{"compound": "melt-quenched amorphous InGaZnO4 (quench rate 3 K/ps)", "system": "Ga atom (bonded to 4 O at 1.80 to 1.90 Å), pristine structure from quench run 3", "method": "HSE06 on r²SCAN geometries", "remark": "such values missed their lab check; a learned potential made the glass", "⁷¹Ga NMR quadrupolar coupling parameter C_Q [MHz]": -21.6}
{"compound": "a-Ga2O3", "system": "Ga atom (bonded to 4 O; 2.01 Å from the defect) at an O vacancy (charge +2; the missing O was bonded to 3 Ga; nearest metals Ga at 1.9 Å, Ga at 2.0 Å, Ga at 2.1 Å, Ga at 2.7 Å and Ga at 2.9 Å)", "method": "r2SCAN", "remark": "such values missed their lab check; a learned potential made the glass", "⁷¹Ga NMR quadrupolar coupling parameter C_Q [MHz]": 8.0, "asymmetry η_Q of the quadrupole coupling tensor": 0.78}